Fe3NiN (Pm-3m), -0.75% uniaxial strain along [110]
functional: PBEsol
density: 7.706 g cm⁻³
average nearest-neighbor distance ⟨dNN⟩: 2.014 angstrom
shortest bond length from Ni to its first coordination sphere: 2.618 angstrom
longest Ni bond length in the first coordination shell: 2.647 angstrom
mean transverse normal strain: 0.248 %

Ba₂ZrHfO₆ (P4/mmm, no. 123)
functional: PBE
density: 7.122 g cm⁻³
average nearest-neighbor distance ⟨dNN⟩: 2.274 angstrom
lattice constant a: 5.955 angstrom
unit-cell parameter c: 4.210 angstrom
Hf-site bond length averaged over the 5 nearest neighbours: 2.097 angstrom

NiO (P4/nmm)
functional: rev-vdW-DF2
density: 5.961 g cm⁻³
average nearest-neighbor distance ⟨dNN⟩: 1.901 angstrom
lattice constant a: 3.716 angstrom
unit-cell parameter c: 3.014 angstrom
Ni-site bond length averaged over the 4 nearest neighbours: 1.901 angstrom
experiment: NiO (NaCl type, Fm-3m): density = 6.8 g/cm³ (pycnometry)

Se (P3₁21, no. 152)
functional: PBE+D3(BJ)
density: 5.409 g cm⁻³
average nearest-neighbor distance ⟨dNN⟩: 2.445 angstrom
lattice constant a: 4.045 angstrom
unit-cell parameter c: 5.134 angstrom
Se-site bond length averaged over the 2 nearest neighbours: 2.445 angstrom
experiment: density = 4.81 g/cm³ (hexagonal chains, 298 K), a = 4.36, c = 4.95 Å (298 K, crystalline)

B2 AgF, ε_biax = -1% in the (001) plane
functional: PBEsol
density: 8.241 g cm⁻³
average nearest-neighbor distance ⟨dNN⟩: 2.551 angstrom
shortest bond length from F to its first coordination sphere: 2.551 angstrom
longest F bond length in the first coordination shell: 2.551 angstrom
εzz (z normal to the (001) plane): 1.306 %
experiment: unstrained AgF (rock salt (B1), Fm-3m): density = 7.076 g/cm³

In2AlP3 (I-4m2)
functional: PBEsol
density: 4.098 g cm⁻³
average nearest-neighbor distance ⟨dNN⟩: 2.461 angstrom
lattice constant a: 4.059 angstrom
unit-cell parameter c: 17.20 angstrom
P-site bond length averaged over the 4 nearest neighbours: 2.486 angstrom

PtAg₂ (I4/mmm, no. 139)
functional: PBE
density: 13.49 g cm⁻³
average nearest-neighbor distance ⟨dNN⟩: 2.846 angstrom
lattice constant a: 2.846 angstrom
unit-cell parameter c: 12.49 angstrom
Ag-site bond length averaged over the 12 nearest neighbours: 2.886 angstrom

HfSiC₂ (P3m1, no. 156)
functional: PBEsol
density: 7.401 g cm⁻³
average nearest-neighbor distance ⟨dNN⟩: 1.973 angstrom
lattice constant a: 3.283 angstrom
unit-cell parameter c: 16.63 angstrom
Hf-site bond length averaged over the 4 nearest neighbours: 2.117 angstrom